First-principles data

With r2SCAN, we obtain for YbPd2Ge2 (space group I4/mmm, No. 139) a CIELAB lightness L* of 78, a color coordinate a* of 2, a b* coordinate in CIELAB colour space of 17 and a C* (CIELAB color) of 17.

With r2SCAN, we obtain for YNb2Ge2 (space group I4/mmm, No. 139) a CIELAB lightness L* of 78, a color coordinate a* of 0.00, a b* coordinate in CIELAB colour space of 3 and a C* (CIELAB color) of 3.

Calculations on Ir2CuSn (space group Fm-3m, No. 225) with r2SCAN yield a CIELAB lightness L* of 77, a color coordinate a* of -1, a b* coordinate in CIELAB colour space of 9 and a C* (CIELAB color) of 9.

Calculations on YZn8 (space group I4/mmm, No. 139) with r2SCAN yield a CIELAB lightness L* of 88, a color coordinate a* of 4, a b* coordinate in CIELAB colour space of 0.00 and a C* (CIELAB color) of 4.

Calculations on ScRh6Sn4 (space group P-6m2) with r2SCAN yield a CIELAB lightness L* of 77, a color coordinate a* of 5, a b* coordinate in CIELAB colour space of 2 and a C* (CIELAB color) of 5.

Calculations on NpCu2Ge2 (space group I4/mmm, No. 139) with r2SCAN yield a CIELAB lightness L* of 76, a color coordinate a* of 0.00, a b* coordinate in CIELAB colour space of 2 and a C* (CIELAB color) of 2.

With r2SCAN, we obtain for Y5Sc4 (space group P6_3/mcm, No. 193) a CIELAB lightness L* of 79, a color coordinate a* of -1, a b* coordinate in CIELAB colour space of 0.00 and a C* (CIELAB color) of 1.

Calculations on PbSe (space group Pm-3m) with r²SCAN+rVV10 yield a CIELAB lightness L* of 76, a color coordinate a* of -5, a b* coordinate in CIELAB colour space of -2 and a C* (CIELAB color) of 5.

Calculations on PtCu5Ga2 (space group Pbam, No. 55) with r2SCAN yield a CIELAB lightness L* of 82, a color coordinate a* of 0.00, a b* coordinate in CIELAB colour space of 5 and a C* (CIELAB color) of 5.

With r²SCAN+rVV10, we obtain for Sr3Zn2Bi4 (space group C2/m, No. 12) a CIELAB lightness L* of 72, a color coordinate a* of 0.00, a b* coordinate in CIELAB colour space of -5 and a C* (CIELAB color) of 5.

With r2SCAN, we obtain for Y3Zn (space group Immm) a CIELAB lightness L* of 76, a color coordinate a* of 1, a b* coordinate in CIELAB colour space of -3 and a C* (CIELAB color) of 3.

Calculations on Li2Ag2Al (space group C2/m, No. 12) with r2SCAN yield a CIELAB lightness L* of 93, a color coordinate a* of -3, a b* coordinate in CIELAB colour space of 6 and a C* (CIELAB color) of 7.

With r2SCAN, we obtain for YHfRh2 (space group P4/mmm, No. 123) a CIELAB lightness L* of 70, a color coordinate a* of 2, a b* coordinate in CIELAB colour space of 4 and a C* (CIELAB color) of 4.

With r2SCAN, we obtain for MgAu3 (space group I4/mmm, No. 139) a CIELAB lightness L* of 86, a color coordinate a* of 4, a b* coordinate in CIELAB colour space of 10 and a C* (CIELAB color) of 11.

With r2SCAN, we obtain for SrRh2SnSb (space group P4/nmm, No. 129) a CIELAB lightness L* of 76, a color coordinate a* of 2, a b* coordinate in CIELAB colour space of 7 and a C* (CIELAB color) of 7.

Calculations on HoTiSi (space group P4/nmm, No. 129) with r2SCAN yield a CIELAB lightness L* of 75, a color coordinate a* of 2, a b* coordinate in CIELAB colour space of -4 and a C* (CIELAB color) of 4.

With r2SCAN, we obtain for VPd3 (space group P6_3/mmc, No. 194) a CIELAB lightness L* of 83, a color coordinate a* of -2, a b* coordinate in CIELAB colour space of 2 and a C* (CIELAB color) of 3.

Calculations on CaSnS2F (space group P4/nmm, No. 129) with r²SCAN+rVV10 yield a CIELAB lightness L* of 45, a color coordinate a* of 1, a b* coordinate in CIELAB colour space of -1 and a C* (CIELAB color) of 1.

With r2SCAN, we obtain for NiGaSi (space group F-43m) a CIELAB lightness L* of 65, a color coordinate a* of 6, a b* coordinate in CIELAB colour space of -22 and a C* (CIELAB color) of 23.

Calculations on V4AuGeC2 (space group P-6m2) with r2SCAN yield a CIELAB lightness L* of 79, a color coordinate a* of 3, a b* coordinate in CIELAB colour space of 3 and a C* (CIELAB color) of 4.

With r2SCAN, we obtain for Sc3P2Se (space group I4/mmm, No. 139) a CIELAB lightness L* of 65, a color coordinate a* of -1, a b* coordinate in CIELAB colour space of -2 and a C* (CIELAB color) of 2.

Calculations on Sc3Ni2 (space group P-3m1) with r2SCAN yield a CIELAB lightness L* of 73, a color coordinate a* of 2, a b* coordinate in CIELAB colour space of 7 and a C* (CIELAB color) of 7.

Calculations on La2Pd4InGe3 (space group P-4m2, No. 115) with r2SCAN yield a CIELAB lightness L* of 76, a color coordinate a* of -2, a b* coordinate in CIELAB colour space of 12 and a C* (CIELAB color) of 12.

Calculations on CeAl4 (space group I4/mmm, No. 139) with r2SCAN yield a CIELAB lightness L* of 81, a color coordinate a* of 0.00, a b* coordinate in CIELAB colour space of -4 and a C* (CIELAB color) of 4.

Calculations on SrPt2Zn3 (space group P6/mmm) with r2SCAN yield a CIELAB lightness L* of 83, a color coordinate a* of 2, a b* coordinate in CIELAB colour space of 15 and a C* (CIELAB color) of 15.

Calculations on Y2CdGe2 (space group P4/mbm, No. 127) with r2SCAN yield a CIELAB lightness L* of 76, a color coordinate a* of -1, a b* coordinate in CIELAB colour space of 0.00 and a C* (CIELAB color) of 1.

Calculations on Sc5Mg2Ir2Au (space group P4/mbm, No. 127) with r2SCAN yield a CIELAB lightness L* of 78, a color coordinate a* of 1, a b* coordinate in CIELAB colour space of 7 and a C* (CIELAB color) of 7.

With r2SCAN, we obtain for Pd8Sn2Sb (space group C2/m, No. 12) a CIELAB lightness L* of 77, a color coordinate a* of 1, a b* coordinate in CIELAB colour space of 3 and a C* (CIELAB color) of 3.

With r²SCAN+rVV10, we obtain for CuGeTe4 (space group C2/m, No. 12) a CIELAB lightness L* of 92, a color coordinate a* of -2, a b* coordinate in CIELAB colour space of 11 and a C* (CIELAB color) of 11.

With r2SCAN, we obtain for Pd2Pt9Sb (space group P4/mmm, No. 123) a CIELAB lightness L* of 85, a color coordinate a* of 1, a b* coordinate in CIELAB colour space of 3 and a C* (CIELAB color) of 4.

With r2SCAN, we obtain for SrPdGe (space group P2_1/c, No. 14) a CIELAB lightness L* of 77, a color coordinate a* of -2, a b* coordinate in CIELAB colour space of 7 and a C* (CIELAB color) of 7.

Calculations on BaRu2Si2 (space group I4/mmm, No. 139) with r2SCAN yield a CIELAB lightness L* of 69, a color coordinate a* of 1, a b* coordinate in CIELAB colour space of 2 and a C* (CIELAB color) of 3.